First-principles data

1. vanadium copper carbide (V2CuC) [No. 194]: r²SCAN computed band gap 0.00 eV
2. L12 Fe3Ge: r²SCAN+rVV10 shear modulus 77 GPa, Young's modulus 201 GPa